DFT results

Q: What does r2SCAN meta-GGA give for tetragonal intermetallic Sc5Ni4Rh in No. 123?
A: The Sc–Ni nearest-neighbor distance is 2.73 Å and the Sc–Rh nearest-neighbor distance is 2.77 Å.

Task: estimate the r²SCAN+rVV10 result for Tl2BaPaSe4 in P2/m.
Answer: Pa–Se nearest-neighbor distance 2.81 Å, Ba–Se nearest-neighbor distance 3.19 Å and Tl–Se nearest-neighbor distance 3.22 Å

Q: What does r2SCAN meta-GGA give for ThRhSn in P-62m?
A: The Rh–Sn nearest-neighbor distance is 2.79 Å and the Th–Rh nearest-neighbor distance is 3.07 Å.

Task: estimate the r2SCAN meta-GGA result for monoclinic intermetallic La3Al4Sn2 in No. 12.
Answer: shortest Al–Al distance 2.50 Å, Al–Sn nearest-neighbor distance 2.66 Å and La–Al nearest-neighbor distance 3.33 Å

Q: What does r²SCAN+rVV10 give for Tl3NdSm2S6 in C2/m?
A: The Sm–S nearest-neighbor distance is 2.81 Å, the Nd–S nearest-neighbor distance is 2.84 Å and the Tl–S nearest-neighbor distance is 3.21 Å.

Q: What does r2SCAN meta-GGA give for cubic intermetallic TiMoFe4 in No. 216?
A: The shortest Fe–Fe distance is 2.40 Å, the Mo–Fe nearest-neighbor distance is 2.82 Å and the Ti–Fe nearest-neighbor distance is 2.82 Å.

Q: What does r2SCAN meta-GGA give for Ca5Zn2 in C2/c?
A: The Ca–Zn nearest-neighbor distance is 3.05 Å.

Task: estimate the r2SCAN meta-GGA result for AgAu2Zn3 in Cmmm.
Answer: Au–Zn nearest-neighbor distance 2.67 Å and Ag–Zn nearest-neighbor distance 2.73 Å

Task: estimate the r²SCAN+rVV10 result for cubic intermetallic BaSrAgBi in No. 216.
Answer: Ba–Ag nearest-neighbor distance 3.54 Å, Ba–Bi nearest-neighbor distance 3.54 Å and Sr–Ag nearest-neighbor distance 3.54 Å

Q: What does r²SCAN+U give for cubic barium promethium uranium oxide (Ba2PmUO6) in No. 225?
A: The U–O nearest-neighbor distance is 2.14 Å, the Pm–O nearest-neighbor distance is 2.30 Å and the Ba–O nearest-neighbor distance is 3.14 Å.

Task: estimate the r²SCAN+U result for tetragonal copper manganese gallium oxide (CuMnGaO4) in No. 91.
Answer: Mn–O nearest-neighbor distance 1.96 Å, Cu–O nearest-neighbor distance 1.98 Å and Ga–O nearest-neighbor distance 1.98 Å

Task: estimate the r²SCAN+U result for trigonal strontium manganese technetium oxide (Sr3Mn2TcO9) in No. 164.
Answer: Mn–O nearest-neighbor distance 1.92 Å, Tc–O nearest-neighbor distance 1.92 Å and Sr–O nearest-neighbor distance 2.70 Å

Task: estimate the r2SCAN meta-GGA result for WRuB4 in P-6m2.
Answer: shortest B–B distance 1.82 Å, Ru–B nearest-neighbor distance 2.18 Å and W–B nearest-neighbor distance 2.25 Å

Q: What does r²SCAN+rVV10 give for monoclinic C4H14N2O6P2Zn2 in No. 14?
A: The N–H nearest-neighbor distance is 1.02 Å, the H–C nearest-neighbor distance is 1.09 Å, the H–P nearest-neighbor distance is 1.40 Å, the P–O nearest-neighbor distance is 1.52 Å and the Zn–O nearest-neighbor distance is 1.94 Å.

Q: What does r2SCAN meta-GGA give for CePt2GeSi in P4/nmm?
A: The Pt–Si nearest-neighbor distance is 2.39 Å, the Pt–Ge nearest-neighbor distance is 2.53 Å and the Ce–Ge nearest-neighbor distance is 3.25 Å.

Task: estimate the r2SCAN meta-GGA result for monoclinic intermetallic Ca2Ni2Ga in No. 15.
Answer: Ni–Ga nearest-neighbor distance 2.42 Å and Ca–Ni nearest-neighbor distance 2.92 Å

Q: What does r2SCAN meta-GGA give for rhombohedral Li2ZnGeF6 in No. 146?
A: The Li–F nearest-neighbor distance is 1.87 Å, the Zn–F nearest-neighbor distance is 2.05 Å and the Ge–F nearest-neighbor distance is 2.16 Å.

Q: What does r²SCAN+U give for CuCoPdO4 in Imma?
A: The Co–O nearest-neighbor distance is 1.93 Å, the Cu–O nearest-neighbor distance is 1.97 Å and the Pd–O nearest-neighbor distance is 2.03 Å.

Q: What does r2SCAN meta-GGA give for tetragonal bismuth copper fluoride (BiCu2F8) in No. 97?
A: The Cu–F nearest-neighbor distance is 1.82 Å and the Bi–F nearest-neighbor distance is 2.33 Å.

Task: estimate the r²SCAN+rVV10 result for monoclinic thallium yttrium scandium sulfide (Tl2YScS4) in No. 10.
Answer: Sc–S nearest-neighbor distance 2.61 Å, Y–S nearest-neighbor distance 2.72 Å and Tl–S nearest-neighbor distance 3.15 Å

Task: estimate the r2SCAN meta-GGA result for monoclinic intermetallic MgZn3Ga in No. 11.
Answer: shortest Zn–Zn distance 2.50 Å, Zn–Ga nearest-neighbor distance 2.56 Å and Mg–Zn nearest-neighbor distance 2.80 Å

Task: estimate the r2SCAN meta-GGA result for tetragonal magnesium gold germanide (Mg4Au3Ge) in No. 123.
Answer: Mg–Au nearest-neighbor distance 2.82 Å and Mg–Ge nearest-neighbor distance 2.94 Å

Task: estimate the r2SCAN meta-GGA result for trigonal intermetallic BaPuAu2Sn2 in No. 164.
Answer: Au–Sn nearest-neighbor distance 2.79 Å, Pu–Au nearest-neighbor distance 3.22 Å and Ba–Sn nearest-neighbor distance 3.69 Å

Q: What does r²SCAN+U+rVV10 give for triclinic VNICl3 in No. 2?
A: The V–N nearest-neighbor distance is 1.62 Å, the N–I nearest-neighbor distance is 1.97 Å and the V–Cl nearest-neighbor distance is 2.25 Å.

Task: estimate the r2SCAN meta-GGA result for tetragonal intermetallic NbPdAl2 in No. 123.
Answer: Pd–Al nearest-neighbor distance 2.63 Å and Nb–Al nearest-neighbor distance 2.88 Å

Q: What does r2SCAN meta-GGA give for Mg5InGa4 in P4/mmm?
A: The Mg–Ga nearest-neighbor distance is 2.88 Å and the Mg–In nearest-neighbor distance is 3.15 Å.

Q: What does r2SCAN meta-GGA give for cubic intermetallic ScZrRhIr in No. 216?
A: The Sc–Ir nearest-neighbor distance is 2.82 Å, the Sc–Rh nearest-neighbor distance is 2.82 Å and the Zr–Rh nearest-neighbor distance is 2.82 Å.

Q: What does r2SCAN meta-GGA give for orthorhombic intermetallic BaSrGa3 in No. 63?
A: The shortest Ga–Ga distance is 2.49 Å, the Ba–Ga nearest-neighbor distance is 3.45 Å and the Sr–Ga nearest-neighbor distance is 3.45 Å.

Task: estimate the r2SCAN meta-GGA result for tetragonal zinc aluminum sulfide (ZnAl2S4) in No. 121.
Answer: Al–S nearest-neighbor distance 2.27 Å and Zn–S nearest-neighbor distance 2.33 Å

Task: estimate the r²SCAN+rVV10 result for tetragonal Hg2TeSe in No. 115.
Answer: Hg–Se nearest-neighbor distance 2.69 Å and Hg–Te nearest-neighbor distance 2.80 Å

Task: estimate the r2SCAN meta-GGA result for Pr2Mn3Cu9As7 in P-6.
Answer: Cu–As nearest-neighbor distance 2.44 Å, Mn–As nearest-neighbor distance 2.60 Å and Pr–As nearest-neighbor distance 3.05 Å

Task: estimate the r²SCAN+rVV10 result for C30H30HgN4 in P-1.
Answer: H–C nearest-neighbor distance 1.08 Å, N–C nearest-neighbor distance 1.28 Å, shortest C–C distance 1.38 Å and Hg–C nearest-neighbor distance 2.08 Å